According to r2SCAN with HSE06 band edges, IrGe/6H-SiC(000-1) (remark: this method failed its lab check) has an electron barrier height of 1.03 eV and a hole barrier height of 1.88 eV.